DFT results

- MnCoAs4 [P2/m]: MACE-MPA-0 (machine-learned potential) mean atomic volume 15.8 Å^3/atom
- LaHTeSe [Pm]: r2SCAN+D3(BJ) (remark: doubtful) hole effective mass (harmonic mean over directions) 0.549 mₑ
- Zr4RuCu [Cmmm], (100) plane strained biaxially by +1%: PET-OMAD-S (machine-learned potential) strain energy Es 1.991 meV atom⁻¹, mean in-plane normal stress in the tension-positive convention 1.659 GPa
- Li2CdGeSe2Te2 [Fmm2], (010) in-plane biaxial strain of +2%, no out-of-plane cell relaxation: SCAN theoretical lowest direct bandgap 0.822 eV
- Hf4AuZnN2 [P-6m2]: PET-MAD-S 1.6 (machine-learned potential) min. optical phonon freq. at Γ (imag. as negative) 43.73 cm⁻¹
- TiNbCN [P-3m1]: HSE06 theoretical energy gap 0.00 eV
- PtGa [P63/mmc], using the PtSn cell parameters: r²SCAN mean NN distance 2.746 Å, average of the 6 shortest interatomic distances from the Ga site 2.753 Å
- WNb3C4 [P-6m2]: r2SCAN+D3(BJ)-ATM electronic DOS in a window of about ±0.2 eV centered on the Fermi energy 0.685 states/eV per atom